First-principles data

Within r²SCAN, the Al-N pair (Al(Zn)–N(Se)) in cubic ZnSe (charge 0, atom: Al with 1 N at 1.85 Å and 3 Se at 2.48 Å, part of the defect) is found to have a Bader charge of Al (ground state) of 2.23 e.
a shorted capacitor of tetragonal (P4mm) BaTiO3 (001) between Pt(001) electrodes (17 cation planes thick, ending in BaO, fcc Pt strained to fit the film, abrupt single-domain model, with Sr in place of all the outermost cations at its top interface, polarized away from the top interface, planes counted from the interface that the polarization points away from) was studied in r2SCAN+rVV10 (remark: not checked against measurements), where its density of states at the Fermi level in cation plane 7 equals 9.2e-07 per eV per cation, its density of states at the Fermi level in cation plane 8 equals 9.9e-06 per eV per cation, its density of states at the Fermi level in cation plane 9 equals 6.7e-08 per eV per cation, its density of states at the Fermi level in cation plane 10 equals 2.9e-06 per eV per cation, its density of states at the Fermi level in cation plane 11 equals 4.5e-08 per eV per cation and its density of states at the Fermi level in cation plane 12 equals 2.5e-05 per eV per cation.
The Zr-Zr pair (Zr(Hf)–Zr(Hf)) in monoclinic HfO2 (spin magnetic moments of 0 and 1 μB in charge states 0 and -1, respectively) was studied in HSE (remark: such values missed their lab check), where its relaxation energy (charge 0, from the geometry of charge -1) equals 0.92 eV, its Huang Rhys factor (charge 0, from the geometry of charge -1) equals 20, its effective phonon energy (charge 0, along the 0/-1 configuration coordinate) equals 37 meV and its effective phonon energy (charge -1, along the 0/-1 configuration coordinate) equals 34 meV.
Within r2SCAN+rVV10, an MFM capacitor at V = 0 (film: Pca21 ZrO2 (111), both electrodes: Ru (0001)) (6 cation planes thick, hcp Ru strained to fit the film, abrupt single-domain model, polarization counted from cubic fluorite, with 1/2 O added for each outermost cation at its top interface, polarized away from the top interface) (remark: the same calculation in HSE06 missed its lab check) is found to have an electron barrier (interface that the polarization points away from) of 2.12 eV, an electron barrier (interface that the polarization points toward) of 1.90 eV, a hole barrier (interface that the polarization points away from) of 2.26 eV and a hole barrier (interface that the polarization points toward) of 2.47 eV.
Within ωB97X-D3(BJ), the gas-phase reaction SiH2ClNH2 + NH3 → SiH2(NH2)2 + HCl is found to have an activation entropy at 298 K and 1 bar (from separated reactants, singlet path) of -154.4 J/(mol K) and a zero-point contribution to the activation enthalpy (from separated reactants, singlet path) of 9.8 kJ/mol.
Within RPBE//rev-vdW-DF2, HCl adsorbed on Si-terminated tetragonal WSi2(112) precovered with 12.1 F per nm² (1.24 nm² cell) (remark: the same calculation in rev-vdW-DF2 missed its lab check on clean surfaces; the surface itself rearranges; the layer has a lower arrangement that the search missed; the search may have missed a lower arrangement of the layer; may include a further rebuilding of the surface) is found to have an adsorption energy (negative if bound) of 0.08 eV and a change in adsorption energy from the clean surface (positive if weaker) of 0.07 eV.
Within rev-vdW-DF2, the band of the scissor of AsH2 bonded to Ge (one mode per cell) at the reacting site after the step AsH3(g) + H* → AsH2* + H2(g) (at a surface Ge atom) on (111)-oriented Ge with H surface termination (supercell cross-section 1.2 nm²) (remark: not checked against measurements; the product may have lower forms) is found to have an infrared intensity (per cell, field normal to the surface) of 0.6 km/mol.
Within r²SCAN, interstitial H near the interface of SiO2 on 4H-SiC(11-20) (6.8 Å into the 4H-SiC from interface 1, bonded to 1 C + 1 Si at charge +1, bonded to 4 Si at charge -1) (remark: one site in one model; a metastable level in HSE06; the same calculation in HSE06 missed its lab check) is found to have a transition level above valence band of 4H-SiC (+1/0) of 1.95 eV.